{"formula": "Pt3Pd2Zn4", "sg": "P-3m1", "xc": "r2SCAN+D3(BJ)-ATM", "N(E) within ~0.2 eV of EF [states/eV per atom]": 0.259}
{"formula": "monoclinic Pd2Pt4V (100) surface", "sg": "C2/m", "case": "8.6 Å film", "xc": "r2SCAN+SOC", "N(E) within ~0.2 eV of EF [states/eV per atom]": 1.109}
{"formula": "rhombohedral Al4CuNi2 (11-20) surface", "sg": "R3m", "case": "5.5 Å film", "xc": "vdW-DF2", "remark": "doubtful: the k-mesh, or the interpolation on it, may be too coarse", "N(E) within ~0.2 eV of EF [states/eV per atom]": 0.586}
{"formula": "GaGe2Sb", "sg": "I-42d", "case": "(110) surface, 8.4 Å film", "xc": "r2SCAN+SOC", "N(E) within ~0.2 eV of EF [states/eV per atom]": 0.121}
{"formula": "rhombohedral CuCoLa2O6 (11-20) surface", "sg": "R-3", "case": "5.5 Å film", "xc": "r2SCAN+rVV10", "N(E) within ~0.2 eV of EF [states/eV per atom]": 0.164, "degree of spin polarisation around EF [%]": -47.40, "maximum site-projected spin moment [Bohr magnetons]": 2.045}
{"formula": "MgYAu2", "sg": "P63/mmc", "xc": "LDA", "N(E) within ~0.2 eV of EF [states/eV per atom]": 0.631}
{"formula": "triclinic GaIn5Mg4", "sg": "P-1", "xc": "HSE06", "N(E) within ~0.2 eV of EF [states/eV per atom]": 0.324}
{"formula": "tetragonal Zn2Cu4Y (100) surface", "sg": "I4/mmm", "case": "12.7 Å film", "xc": "HSE06", "N(E) within ~0.2 eV of EF [states/eV per atom]": 0.300}
{"formula": "CrRh4", "case": "(110) film, about 13 Å thick ({210} on the underlying cubic axes), with Co for the outermost Rh", "xc": "PBEsol", "N(E) within ~0.2 eV of EF [states/eV per atom]": 1.421, "degree of spin polarisation around EF [%]": 3.09, "maximum site-projected spin moment [Bohr magnetons]": 1.737}
{"formula": "monoclinic Y5SiSe5 (100) surface", "sg": "C2/m", "case": "12.1 Å film", "xc": "r2SCAN+SOC", "N(E) within ~0.2 eV of EF [states/eV per atom]": 0.284}
{"formula": "tetragonal Rh3Hf2Y (101) surface", "sg": "P4/mmm", "case": "9.2 Å film", "xc": "LDA", "N(E) within ~0.2 eV of EF [states/eV per atom]": 0.786}
{"formula": "tetragonal Ag3Au4Pd (100) surface", "sg": "I4/mmm", "case": "8.1 Å film", "xc": "HSE12s", "N(E) within ~0.2 eV of EF [states/eV per atom]": 0.224}
{"formula": "tetragonal Cu2V3 (001) surface", "sg": "I4/mmm", "case": "6.9 Å film", "xc": "BLYP", "N(E) within ~0.2 eV of EF [states/eV per atom]": 1.319}
{"formula": "Nb2Fe", "sg": "I4/mmm", "case": "(100) surface, 4.7 Å film", "xc": "HSE06", "N(E) within ~0.2 eV of EF [states/eV per atom]": 0.572, "degree of spin polarisation around EF [%]": 18.38, "maximum site-projected spin moment [Bohr magnetons]": 3.159}
{"formula": "beta-MoGe2", "xc": "LDA", "N(E) within ~0.2 eV of EF [states/eV per atom]": 0.248, "average electron speed at the Fermi level [10⁵ m/s]": 3.867}
{"formula": "cubic WV (001) surface", "sg": "Fd-3m", "case": "12.2 Å film", "xc": "AM05", "N(E) within ~0.2 eV of EF [states/eV per atom]": 1.019, "degree of spin polarisation around EF [%]": 27.97, "maximum site-projected spin moment [Bohr magnetons]": 1.839}